PBEsol on r²SCAN+rVV10 geometries gives an unsupported 6-cation-layer slab model of the rutile (P42/mnm) TiO₂ (110) surface (2×1 cell, bare, doped with 2 La for Ti and 1 O vacancy per 38 Å² cell, dopants in the second cation layer) (remark: the same calculation in r2SCAN+rVV10 missed its lab check) a dopant segregation energy (mid-film reference, negative when segregation is favored) of -0.083 eV per La.